CdI2 (No. 166), sheet, 1 layer by r2SCAN+D3(BJ)-ATM → electron affinity 3.72 eV
CaMg5Sn6 (No. 12), (010) facet, 7.2 Å film by HSE06 → calculated band gap 0.00 eV